Calculated properties

orthorhombic Mg(XeF2)2(AsF6)2 (Pbam, orthorhombic); r2SCAN+rVV10; bulk modulus K: 16 GPa
monoclinic Cr2ZrS4 (C2/m, monoclinic); r2SCAN; bulk modulus K: 75 GPa
rhombohedral ScGa(BO3)2 (R-3, rhombohedral); r2SCAN; bulk modulus K: 194 GPa
orthorhombic ordered Ba0.25Sr0.75 (Pmmm, orthorhombic); r2SCAN; bulk modulus K: 11 GPa
monoclinic Pd8CuAl2 (C2/m, monoclinic); r2SCAN; bulk modulus K: 172 GPa
orthorhombic V6Cr5Fe (Immm, orthorhombic); r2SCAN; bulk modulus K: 130 GPa
rhombohedral Sr2NH (R-3m, rhombohedral); r2SCAN; bulk modulus K: 44 GPa
cubic MnCoCuZn (F-43m, cubic); r2SCAN; bulk modulus K: 141 GPa
orthorhombic Ba6Mn5O16 (Cmce, orthorhombic); r2SCAN+U; bulk modulus K: 100 GPa
BaSrSi4 (Pnma); r2SCAN; bulk modulus K: 31 GPa
hexagonal Ca6MnN5 (P6_3/mcm, hexagonal); r2SCAN; bulk modulus K: 84 GPa
Y2MnFeSi2 (P-4m2); r2SCAN; bulk modulus K: 87 GPa
rhombohedral Ho7PtI12 (R-3, rhombohedral); r2SCAN+rVV10; bulk modulus K: 25 GPa
orthorhombic Zr4Rh3Au (Imm2, orthorhombic); r2SCAN; bulk modulus K: 158 GPa
orthorhombic LaPtGa (Pnma, orthorhombic); r2SCAN; bulk modulus K: 100 GPa
cubic V3AuC (Pm-3m, cubic); r2SCAN; bulk modulus K: 193 GPa
tetragonal CaLaMg2Co (P4/mmm, tetragonal); r2SCAN; bulk modulus K: 36 GPa
hexagonal Ba5Re3O15F (P6_3cm, hexagonal); r2SCAN; bulk modulus K: 62 GPa
VCr3 (Immm); r2SCAN; bulk modulus K: 113 GPa
Ga6(BO3)5F3 (P63/m); r2SCAN; bulk modulus K: 152 GPa
orthorhombic UWC2 (Pnma, orthorhombic); r2SCAN; bulk modulus K: 254 GPa
monoclinic CaPdSi (P2_1/c, monoclinic); r2SCAN; bulk modulus K: 67 GPa
Y5Sn2Si2 (Cmce); r2SCAN; bulk modulus K: 64 GPa
ZrInSn (Cmcm); r2SCAN; bulk modulus K: 90 GPa